First-principles data

Within Boltzmann equation in r²SCAN+U, TiNb3O6 in R-3 is found to have a share of the lattice thermal conductivity that is tunnelling between modes at 300 K by the Boltzmann equation in r2SCAN+U of 2.53 %, a ratio of the best direction's lattice thermal conductivity to the worst's at 300 K by the Boltzmann equation in r2SCAN+U of 1.18, a lattice thermal conductivity in its worst direction at 300 K by the Boltzmann equation in r2SCAN+U of 11.60 W/(m K), a mean width of the phonons, as a share of their frequency, at 300 K by the Boltzmann equation in r2SCAN+U of 1.11 % and a mean lattice thermal conductivity in r2SCAN+U at 300 K of 12.3 W/(m K). F6GeLiNa in P312 was studied in r²SCAN+rVV10, where its bulk modulus equals 44 GPa.